Calculated properties

Q: What does r²SCAN give for rhombohedral Y2CaH4 [R-3m, no. 166]?
A: The magnetic moment per atom is 0.17 μ_B/atom.

Task: estimate the r2SCAN+U result for MgMn3Fe8O16 [Pm].
Answer: ΔHf -1.89 eV/atom